Simulation summary

bismuth titanium sulfide BiTiS3 (Pnma) by r²SCAN+rVV10 → average Bi Bader charge 1.33 e, average Ti Bader charge 1.71 e, average S Bader charge -1.01 e
CaPdP (Pmc21) by hybrid DFT (HSE06) → computed band-gap energy 0.46 eV
CePtIn (P-62m) by DFT (r2SCAN) → magnetic moment 0.33 μB per atom
barium dysprosium uranium oxide Ba2DyUO6 (I4/m) by r²SCAN+U shifted to the HSE06 gap (remark: 4f levels left out) → direct-transition absorption onset at α = 1 × 10⁴ cm⁻¹ 5.53 eV, computed blueshift of the absorption onset from the bandgap 1.51 eV, direct-transition absorption onset at α = 10 × 10⁴ cm⁻¹ 5.72 eV, α_dir(589 nm) 0.00 per μm, maximum theoretical PV efficiency for a 0.5-micrometer-thick absorber (direct absorption only) 0.0 %
thallium cadmium iodide Tl3Cd2I7 (Pbam) by r²SCAN+rVV10 → atomic volume 37.9 Å³ per atom
CsLi2BaBr5 (P4/mmm) by r²SCAN+rVV10 → average volume of cesium atoms by Bader partitioning 39.2 Å^3, average volume of lithium atoms by Bader partitioning 4.0 Å^3, average volume of barium atoms by Bader partitioning 27.0 Å^3, average volume of bromine atoms by Bader partitioning 40.3 Å^3
Pt2SbTe2 (P63/mmc) by r²SCAN+rVV10 → R(450 nm) 59 %, R(550 nm) 53 %, R(633 nm) 51 %, R(650 nm) 53 %
lanthanum telluride La2Te3 (Pnma) by r²SCAN+rVV10 shifted to the HSE06 gap → n (E ∥ a, λ = 589 nm) 3.39, refractive index n along [010] at λ = 589 nm 3.41, index of refraction along c at a wavelength of 589 nm 3.50